compound  case  method  remark  ¹⁷O quadrupolar coupling constant C_Q [MHz]  EFG asymmetry parameter η
amorphous InGaZnO4  O atom (of a hydroxyl; neighbours Zn at 1.98 Å (which has 5 O), Zn at 2.14 Å (5 O), In at 2.36 Å (6 O); H at 0.967 Å; 0.97 Å from the defect) at interstitial H (charge -1; as a hydroxyl; nearest metals Zn at 2.5 Å, Zn at 2.5 Å, Ga at 2.7 Å, In at 2.9 Å and Ga at 3.0 Å)  r2SCAN  such values missed their lab check; a learned potential made the glass; it may ionize in a larger cell; metals trap two of the electrons, and in HSE06 such forms are almost never as stable as charge +1  -6.51  0.23